Simulation summary

We ran hybrid DFT (HSE06) on the (11-20) face of rhombohedral LaFe2Si in No. 166 (6.1 Å film) and found that its near-Fermi-level density of states (DOS, window half-width ≈ 0.2 eV) is 0.429 states/eV per atom, its DOS spin polarization near EF is -24.30 % and its largest local magnetic moment (spin contribution) is 3.002 μ_B.

We ran DFT (r2SCAN) on tetragonal Sc4AsTe3 in No. 139 and found that its near-Fermi-level density of states (DOS, window half-width ≈ 0.2 eV) is 0.507 states/eV per atom.

When the (111) face of cubic Ti3Sb in No. 221 (7.1 Å film) is calculated with DFT (r2SCAN), the near-Fermi-level density of states (DOS, window half-width ≈ 0.2 eV) is 1.280 states/eV per atom.

When the (110) face of cubic Hf2MnRh in No. 225 (11.2 Å film) is calculated with DFT-PBEsol, the near-Fermi-level density of states (DOS, window half-width ≈ 0.2 eV) is 0.712 states/eV per atom, the DOS spin polarization near EF is -37.78 % and the largest local magnetic moment (spin contribution) is 2.454 μ_B.